First-principles data

Compound	Space group	System	Method	Remark	Ionization potential [eV]
SnHfGe$_2$O$_8$(100)	Cmmm	9.7 Å thick layer	GGA-PBEsol	-	7.77
PbLi$_2$O$_3$	-	(010) thin film, approximately 14 Å thick, with Zr on the outermost Pb sites	GGA-PBEsol	-	5.58
In$_4$HgAs$_4$Se(11$\bar{2}$0)	R3m	6.5 Å thick layer	r²SCAN	-	5.24
NbTeSeI$_2$	C2/m	2D sheet, 2 layers thick	LDA	-	4.85
PbCs$_2$Cl$_2$Br$_2$(100)	I4/mmm	5.6 Å thick layer	r²SCAN	-	5.73
K$_2$CsBr$_3$(010)	Immm	10.3 Å thick layer	HSE	-	6.57
Cu$_2$SiSe$_3$(010)	Cc	11.6 Å thick layer	r²SCAN	-	5.29
Cd2ZnSe3	Imm2	(010) surface, 18.9 Å film	LDA	-	5.78
In2STe2	Imm2	(100) surface, 6.5 Å film	rev-vdW-DF2	-	5.64
PtK$_2$H$_4$(100)	P4$_2$/mnm	11.1 Å thick layer	GGA-PBEsol	-	4.85
ordered W$_{0.5}$Mo$_{0.5}$S$_{1.5}$Se$_{0.5}$	C2/m	2D sheet, 2 layers thick	HSEsol	-	6.05
ThLi$_2$K$_2$S$_4$(010)	C2/m	8.2 Å thick layer	r²SCAN	-	4.47
PtSn$_2$S$_5$Se	Cm	2D sheet, 1L	MS-B86bl	doubtful	6.20
Cd4HgSeTe4	Imm2	(010) surface, 11.4 Å film	HSE	-	5.71
SrSnS2	P21/m	(010) surface, 10.4 Å film	HSE	-	4.05
SnI2O6F2	-	P substituting for O (site 1 of 3) in a sheet, 1 in 18	HSE	doubtful	7.24